First-principles data

Within mBEEF, LuLiO2 (space group P63/mmc) is found to have an E_f of -3.10 eV/atom.
Within r2SCAN+rVV10, CoNiP (space group P4/nmm) is found to have a mean atomic volume of 10.9 A^3/atom.
Within r²SCAN, orthorhombic MnPt (platinum manganese) (space group Pmma) is found to have an E_f of -0.66 eV/atom.
trigonal RbScSe2 (space group P-3m1) was studied in LDA+SOC, where its directionally averaged hole effective mass (harmonic mean) equals 0.338 m₀.